DFT results

Compound, Symmetry, System, Functional, Remark, Result
surface reaction Al(N(CH3)2)Cl2(ads) → Al(N(CH3)2)Cl(ads) + Cl(ads) on aluminum-terminated Ni2Al3(10-11), -, -, harmonic transition-state theory on RPBE//rev-vdW-DF2, -, "log10 of the forward rate constant in s⁻¹ at 200 °C 9.8; log10 of the forward rate constant in s⁻¹ at 300 °C 10.3; log10 of the forward rate constant in s⁻¹ at 400 °C 10.8; log10 kb (s⁻¹ per site, unit coverages) at 300 °C 9.3; log10 of the probability of reaction per surface impingement from the gas at 300 °C 0.0"
amorphous Ni50Ta50 with one Ta atom replaced by Sn, -, averaged over the different sites, RPBE on r2SCAN geometries, not checked against measurements; a learned potential made the glass; only 2 sites gave a value, energy of substitution with Sn and Ta chemical potentials taken from the bulk elements 0.18 eV
GaAs, -, "vacancy–C complex (VAs–CAs), charge -1, spin 1/2, about C1 symmetry, nucleus: Ga with 3 As at 2.50 to 2.61 Å and 1 Ga at 2.84 Å, 3.56 Å from the atom with the most spin", HSE06, this charge is never the stable one; the isotropic part lacks core polarization, isotropic hf interaction constant a of ⁶⁹Ga 277 MHz; anisotropic part (A∥ − a_iso)/2 of the ⁶⁹Ga hyperfine interaction 9.03 MHz
clean aluminum (111) surface, -, "ordered monolayer of the thiol C4H10S (R-SH → RS* + ½ H2, R = butyl), grafting density 4.84 molecules/nm², 1 per simulation cell", rev-vdW-DF2, this kind of calculation missed its lab check, "monolayer thickness d between the uppermost atoms of the uncoated substrate and of the molecules, neglecting H 6.4 Å"
"GeH(SiH3)2-H + H2O2 + F⁻ in water, oxidation at the Ge-H bond (cluster model of SiGe)", -, "microsolvated by 3 additional waters, 1 M etchant with its components preassociated, oxidation in a single step", B3LYP-D4/C-PCM, "this method missed its lab check; B3LYP-D4 and ωB97M-V disagree, so the saddle may be misplaced; ωB97M-V's barriers for Ge and SiGe are far above those from measured etch rates", Gibbs energy change at 25 °C on going from the structure at the foot of the ωB97M-V barrier to the one at its top 120.7 kJ mol⁻¹
non-crystalline Ga-Zn oxide of metal composition Ga:Zn = 1:1, -, "O atom (bonded to 1 Ga and 2 Zn; 2.52 Å from the defect) at an O vacancy holding two H (charge +2; as one H on metal and a hydroxyl; the missing O was bonded to 2 Ga and 1 Zn; nearest metals Zn at 1.7 Å, Ga at 1.8 Å, Ga at 3.0 Å, Ga at 3.1 Å and Ga at 3.6 Å)", HSE06 on r2SCAN geometries, such values missed their lab check; a learned potential made the glass; includes a lasting rearrangement of the glass, ¹⁷O quadrupolar coupling constant C_Q 4.04 MHz
reaction IrO(Cp)* → Ir(Cp)* + O* on Ir(100), -, -, r2SCAN+rVV10//rev-vdW-DF2, "the same calculation in rev-vdW-DF2 missed its lab check; an adsorbate's ring lies on the surface, and has nearly left its metal", forward activation barrier from the adsorbed reactant 0.53 eV
BN, "F-43m, No. 216", "S–O complex (SN–ON), charge 0, atom: S with 4 B at 1.80 to 1.92 Å, part of the defect", HSE06 ΔSCF on r2SCAN geometries, "such values missed their lab check, which had only other elements", S 2p XPS chemical shift vs. S on the N site (q = +1) -0.81 eV
adsorbed CH4 on Mo(321) with preadsorbed CH3 at 7.2 per nm², -, slab cell with a surface area of 1.11 nm², rev-vdW-DF2, the search may have missed a lower arrangement of the layer, C–H bond length in the adsorbate 1.10 Å
"MgZnO2 (space group 26, Pmc2₁) with an Nb concentration of 6.6×10²⁰ cm⁻³ on Mg sites (3.12% of them)", -, "ordered alloy, periodic dopants in charge state q = 0, undoped lattice parameters from r2SCAN, w/o SOC", r²SCAN, not checked against measurements, "mean energy of the minority-spin Nb d level in the conduction band relative to the VBM 5.47 eV; minimum energy of the minority-spin Nb d band within the conduction band, measured from the valence-band edge 5.17 eV; top of the spin-minority Nb d states lying in the conduction band relative to the valence band maximum 5.84 eV; fractional occupation of the conduction-band Nb d level in the minority spin channel 0.0 %; Nb site projection of the spin-minority Nb d-derived conduction-band state 55 %"
ordered ZnSe0.25S0.75, "P-43m, No. 215", "substitutional N impurity at the S site (NS), ordered alloy", HSE06, not checked against measurements, lowest stable charge state -1 e
alpha-Al2O3, "R-3c, No. 167", "substitutional Ru impurity at the Al site (RuAl), charge 0, spin 1/2, about C3 symmetry, nucleus: Ru with 6 O at 2.00 to 2.03 Å, part of the defect and with the most spin", r2SCAN on HSE06 geometries, "transition-metal guests' couplings missed their lab check; the orbital term is left out, and may be large", A_iso(¹⁰¹Ru) 88.4 MHz; dipolar hyperfine coupling T of ruthenium-101 (A∥ = a_iso + 2T) -29.2 MHz